Calculated properties

Q: What does HSE06 give for orthorhombic Sc2Zn intermetallic [Pnma, No. 62]?
A: The theoretical electronic band gap is 0.00 eV.

Q: What does PBEsol give for a thin (100)-oriented layer of ScZrIn intermetallic (approximately 8 Å thick, with Tl on the outermost In sites)?
A: The theoretical electronic band gap is 0.00 eV.

Q: What does EV93 give for the (100) surface of La2Cu2Ga [Immm] (8.6 Å film)?
A: The theoretical electronic band gap is 0.00 eV.

Task: estimate the HSEsol result for the (100) facet of tetragonal RbNaSe (rubidium sodium selenide) [P4/nmm, No. 129] (12.0 Å thin film).
Answer: theoretical electronic band gap 2.45 eV

Q: What does r2SCAN give for the (100) facet of tetragonal InAl4Sb5 (indium aluminum antimonide) [I-4, No. 82] (9.8 Å thin film)?
A: The theoretical electronic band gap is 0.64 eV.

Task: estimate the OFR2 result for the (001) surface of La2Se3 [P21/m] (8.4 Å film).
Answer: theoretical electronic band gap 1.29 eV
Measurements on bulk La2Se3 (I-43d) find a band gap of 2.3 eV.

Q: What does r2SCAN give for VMo6 [C2/m]?
A: The theoretical electronic band gap is 0.00 eV.

Q: What does r2SCAN give for orthorhombic SrCa3Au6Ag2 intermetallic [F222, No. 22]?
A: The theoretical electronic band gap is 0.00 eV.

Q: What does HSE12 give for rhombohedral Ti2ZrS3Se3 [R3, No. 146]?
A: The theoretical electronic band gap is 0.83 eV.

Task: estimate the r2SCAN result for monoclinic ZnAs2.
Answer: theoretical electronic band gap 0.52 eV
Experimentally, it has a band gap of 0.92 eV.

Q: What does PBEsol give for the (110) surface of SrPtIn4 [Cmcm] (8.8 Å film)?
A: The theoretical electronic band gap is 0.00 eV.

Q: What does PBEsol+D3(BJ) give for the (010) surface of CdHg2S3 [Cc] (18.6 Å film)?
A: The theoretical electronic band gap is 0.47 eV.

Task: estimate the PBEsol+DMFT result for tetragonal V2MnGeN [I4/mcm, No. 140].
Answer: theoretical electronic band gap 0.00 eV

Task: estimate the PBEsol result for monoclinic Y3Ge2Si2(001) [C2/m, No. 12] (13.4 Å thin film).
Answer: theoretical electronic band gap 0.00 eV

Task: estimate the HSE06 result for palmierite-type Sr3P2O8.
Answer: theoretical electronic band gap 7.45 eV

Task: estimate the HSE06 result for the (100) facet of tetragonal PtAu3 intermetallic [I4/mmm, No. 139] (6.2 Å thin film).
Answer: theoretical electronic band gap 0.00 eV

Q: What does TASK give for monoclinic Bi4STe5 [Cm, No. 8]?
A: The theoretical electronic band gap is 1.14 eV.

Task: estimate the SCAN result for the (11-20) facet of trigonal InGaAlAs3 (indium gallium aluminum arsenide) [P3m1, No. 156] (8.2 Å thin film).
Answer: theoretical electronic band gap 1.37 eV

Task: estimate the optPBE-vdW result for orthorhombic Zr8CrFe2Pt intermetallic [C222, No. 21].
Answer: theoretical electronic band gap 0.00 eV

Task: estimate the PBEsol+DMFT result for LaNiCuSi2 [P4/nmm].
Answer: theoretical electronic band gap 0.00 eV

Task: estimate the HSE06 result for monoclinic PtVMoSe6 (platinum vanadium molybdenum selenide) [Cm, No. 8].
Answer: theoretical electronic band gap 0.00 eV

Q: What does v2-sregTM give for rhombohedral SrTiO3 (strontium titanium oxide) [R-3, No. 148]?
A: The theoretical electronic band gap is 3.91 eV.
As measured, SrTiO3 (perovskite) has a band gap of 3.2 eV (n-type anode, band-gap light photon energy).

Task: estimate the SG4 result for the (010) facet of orthorhombic Cs2LiSb (cesium lithium antimonide) [Cmcm, No. 63] (21.8 Å thin film).
Answer: theoretical electronic band gap 0.33 eV

Task: estimate the HISS result for a thin (100)-oriented layer of CaIrP (calcium iridium phosphide) (approximately 8 Å thick, indexed in the ordered unit cell, with La on the outermost Ca sites).
Answer: theoretical electronic band gap 0.00 eV

Q: What does HSE06 give for the (100) facet of orthorhombic Ba2CaS3 (barium calcium sulfide) [Immm, No. 71] (6.4 Å thin film)?
A: The theoretical electronic band gap is 2.05 eV.

Q: What does HSE06 give for the (10-10) surface of ZrRh3Zn2 [P-3m1] (7.5 Å film)?
A: The theoretical electronic band gap is 0.00 eV.

Task: estimate the vdW-DF3-opt1 result for the (110) surface of InGeI3 [Cmcm] (4.1 Å film) (remark: doubtful: the cell's symmetry or starting geometry may have kept it from a lower structure).
Answer: theoretical electronic band gap 1.09 eV

Task: estimate the LDA result for WPtCu [P4/nmm].
Answer: theoretical electronic band gap 0.00 eV

Task: estimate the HSE06 result for the (311) facet of cubic Rh3Ga intermetallic [Pm-3m, No. 221] (11.4 Å thin film).
Answer: theoretical electronic band gap 0.00 eV

Q: What does r²SCAN+SOC give for orthorhombic CoAsS(010) [Pmn21, No. 31] (13.6 Å thin film)?
A: The theoretical electronic band gap is 0.00 eV.
Measurements on bulk CoAsS (cobaltite, Pca21) find a band gap of 0.6 eV (298 K).

Q: What does r²SCAN+rVV10+SOC give for monoclinic NbWS3Se [P21/m, No. 11]?
A: The theoretical electronic band gap is 0.00 eV.

Q: What does HSE06 give for hexagonal YTlSeTe(11-20) [P-6m2, No. 187] (8.4 Å thin film)?
A: The theoretical electronic band gap is 2.20 eV.